{"compound": "Y2PBrCl2", "space_group": "Pmmm, #47", "method": "rSCAN", "DOS within ~0.2 eV of EF [states/eV per atom]": 0.197}
{"compound": "VMoN2", "space_group": "P6_3/mmc, #194", "method": "AM05", "DOS within ~0.2 eV of EF [states/eV per atom]": 0.421}
{"compound": "CoNiCu2", "space_group": "Pmm2", "method": "GGA-PBE", "DOS within ~0.2 eV of EF [states/eV per atom]": 0.981, "Fermi velocity averaged over the Fermi surface [10⁵ m/s]": 2.616, "near-EF spin polarization [%]": -60.80, "largest atomic spin magnetic moment [Bohr magnetons]": 1.661}
{"compound": "PbSiCSn", "space_group": "Pmm2, #25", "method": "GGA-PBE", "DOS within ~0.2 eV of EF [states/eV per atom]": 0.293}
{"compound": "TiMoCoAl", "space_group": "Pmmm", "system": "+1.5% biaxial strain in the (010) plane", "method": "WC", "DOS within ~0.2 eV of EF [states/eV per atom]": 1.068, "Fermi velocity averaged over the Fermi surface [10⁵ m/s]": 3.060, "energy relative to the unstrained structure [meV/atom]": 5.298, "mean in-plane stress σ∥ (positive = tensile) [GPa]": 4.279}
{"compound": "AgGaSSe", "system": "2D form", "method": "WC", "DOS within ~0.2 eV of EF [states/eV per atom]": 0.733}
{"compound": "ZrTiTe4", "space_group": "P-3m1, #164", "method": "r²SCAN", "DOS within ~0.2 eV of EF [states/eV per atom]": 0.345}
{"compound": "AgCu2Al3", "space_group": "Fmm2, #42", "system": "biaxially strained by +0.8% in the (001) plane", "method": "r²SCAN", "DOS within ~0.2 eV of EF [states/eV per atom]": 0.284, "energy relative to the unstrained structure [meV/atom]": 0.717, "mean in-plane stress σ∥ (positive = tensile) [GPa]": 1.128}
{"compound": "SnSb2Se2Te2", "space_group": "R-3m, #166", "system": "(0001) plane strained biaxially by +1.6%, remaining dimensions unchanged", "method": "LDA", "DOS within ~0.2 eV of EF [states/eV per atom]": 0.270, "energy relative to the unstrained structure [meV/atom]": 5.316, "mean in-plane stress σ∥ (positive = tensile) [GPa]": 1.890}
{"compound": "WSi2", "space_group": "P6/mmm, #191", "method": "LDA", "remark": "doubtful", "DOS within ~0.2 eV of EF [states/eV per atom]": 0.418}
{"compound": "SnOS", "space_group": "P4/nmm, #129", "method": "r²SCAN", "DOS within ~0.2 eV of EF [states/eV per atom]": 0.383}
{"compound": "SnH", "space_group": "P42/mmc", "method": "r²SCAN", "remark": "doubtful: it relaxed to a cell whose proportions differ from the given one's by over 8%", "DOS within ~0.2 eV of EF [states/eV per atom]": 0.304, "Fermi velocity averaged over the Fermi surface [10⁵ m/s]": 11.04}